Simulation summary

[harmonic transition-state theory on RPBE//rev-vdW-DF2] Cl–H bond scission in adsorbed HCl on Mo(110) with a Cl precoverage of 8.0 × 10^14 cm⁻², lateral cell area: 1.12 nm² (remark: the layer rearranges into a higher form than its reference, and a lower one may exist; the saddle is mainly another motion than the bond's breaking): log10(kf/s⁻¹) at 200 °C = 3.2, log10(kf/s⁻¹) at 300 °C = 4.6, log10(kf/s⁻¹) at 400 °C = 5.7, 300 °C reverse rate constant per site at unit coverages, log10(k/s⁻¹) = 0.8
[harmonic transition-state theory on RPBE//rev-vdW-DF2] reaction dmbd* + O* → CH3C(CH)C(CH2)CH3* + OH* on Ru(10-11), dmbd: 2,3-dimethylbutadiene: log10 of the forward rate constant in s⁻¹ at 200 °C, per site at unit coverages = 1.3, log10 of the forward rate constant in s⁻¹ at 300 °C, per site at unit coverages = 3.4, log10 of the forward rate constant in s⁻¹ at 400 °C, per site at unit coverages = 5.0, 300 °C reverse rate constant per site at unit coverages, log10(k/s⁻¹) = 5.6